{"compound": "alpha′-Ag3In", "space_group": "Pm-3m", "system": "+2.4% uniaxial strain along [111]", "method": "LAK", "density of states within about 0.2 eV of the Fermi level [states/eV per atom]": 0.285, "mean Fermi velocity [10⁵ m/s]": 12.94}
{"compound": "Al2MoTi3", "space_group": "P4/mmm", "method": "PET-OMat-S (machine-learned potential)", "formation energy [eV per atom]": -0.35}